When Cu_Au in δ-AuSn (6.25% Cu) is calculated with DFT-LDA, the unit-cell edge length a is 4.287 Å, the c-axis lattice parameter is 5.470 Å, the average of the 8 shortest interatomic distances from the doping site is 2.725 Å and the change in average atomic volume is -1.178 %.

When Zn_Cd in cadmium dichloride (C2/m) (1 in 12) is calculated with PBE+D3(BJ), the unit-cell edge length a is 6.637 Å, the unit-cell edge length b is 3.832 Å, the c-axis lattice parameter is 6.234 Å, the average of the 6 shortest interatomic distances from the doping site is 2.500 Å and the change in average atomic volume is -1.234 %.

When AgGaSeTe (P3m1) is calculated with DFT (PBEsol), the unit-cell edge length a is 3.841 Å, the c-axis lattice parameter is 6.877 Å, the mass density is 7.262 g/cc, the avg. NN distance r_NN is 2.754 Å and the shortest interatomic distance d_min is 2.668 Å.

When HfSnO4 (Cmmm) is calculated with DFT-LDA, the unit-cell edge length a is 6.722 Å, the unit-cell edge length b is 6.773 Å, the c-axis lattice parameter is 3.176 Å, the mass density is 8.298 g/cc, the avg. NN distance r_NN is 2.058 Å and the mean Sn–neighbor distance (6 nearest neighbors) is 2.062 Å.

We ran DFT (PBEsol) on a (100) surface slab of nickel monogermanide (about 8 Å thick) and found that its unit-cell edge length a is 3.460 Å, its unit-cell edge length b is 5.725 Å, its avg. NN distance r_NN is 2.347 Å and its thickness d from the bottommost to the topmost atom is 7.137 Å.

When ordered Mg₀.₂₅Cd₀.₂₅Zn₀.₅O (Cm) is calculated with DFT (PBE), the unit-cell edge length a is 12.30 Å, the unit-cell edge length b is 3.371 Å and the c-axis lattice parameter is 5.872 Å.

We ran r2SCAN meta-GGA on Ga5AlN4As2 (P3m1) and found that its unit-cell edge length a is 3.433 Å and its c-axis lattice parameter is 17.25 Å.

When Zr₃Mn₂Ga₆ (Pmmn) is calculated with DFT (PBEsol), the unit-cell edge length a is 5.337 Å, the unit-cell edge length b is 8.647 Å and the c-axis lattice parameter is 7.626 Å.